DFT results

According to r2SCAN, a Zn atom (bonded to 4 O; to 5 O without the defect; 3.60 Å from the defect) at an O vacancy (charge +2; the missing O was bonded to 1 Ga and 2 Zn; nearest metals Zn at 2.2 Å, Zn at 2.4 Å, Ga at 2.5 Å, Ga at 2.7 Å and Ga at 2.7 Å) in amorphous InGaZnO4 generated with a cooling rate of 270 K/ps (remark: such values missed their lab check; a learned potential made the glass; includes a lasting rearrangement of the glass) has a C_Q (e²qQ/h) of ⁶⁷Zn of -15.4 MHz and an EFG tensor asymmetry of 0.28.

At the LAK on r2SCAN geometries level, a Zn atom (bonded to 4 O; 2.85 Å from the defect) at interstitial H (charge +1; as a hydroxyl; nearest metals Zn at 2.4 Å, Ga at 2.5 Å, Zn at 2.6 Å, Zn at 2.8 Å and Zn at 2.9 Å) in amorphous indium gallium zinc oxide with an atomic ratio of In:Ga:Zn = 1:3:6 (remark: such values missed their lab check; a learned potential made the glass) shows a C_Q (e²qQ/h) of ⁶⁷Zn of 30.4 MHz.

At the HSE06 on r2SCAN geometries level, a Zn atom (bonded to 4 O; 3.00 Å from the defect) at an O vacancy holding one H (charge +1; as H on metal; the missing O was bonded to 3 In and 1 Ga; nearest metals In at 2.1 Å, Ga at 2.2 Å, In at 2.3 Å, In at 2.7 Å and Zn at 3.0 Å) in amorphous indium gallium zinc oxide with an atomic ratio of In:Ga:Zn = 4:1:1 (remark: such values missed their lab check; a learned potential made the glass) shows a C_Q (e²qQ/h) of ⁶⁷Zn of 25.8 MHz.

According to r2SCAN, a Zn atom (neighbours O at 1.98, 1.98 and 2.02 Å; H at 1.61 Å; nearest metal Zn at 2.94 Å; 1.61 Å from the defect) at an O vacancy holding one H (charge -1; as H on metal; the missing O was bonded to 1 In, 1 Ga and 2 Zn; nearest metals Zn at 2.1 Å, In at 2.3 Å, Zn at 2.3 Å, Ga at 2.5 Å and Ga at 3.4 Å) in amorphous indium gallium zinc oxide with an atomic ratio of In:Ga:Zn = 1:1:2 (remark: such values missed their lab check; a learned potential made the glass; metals trap two of the electrons, and in HSE06 such forms are almost never as stable as charge +1; includes a lasting rearrangement of the glass) has a C_Q (e²qQ/h) of ⁶⁷Zn of -17.1 MHz and an EFG tensor asymmetry of 0.22.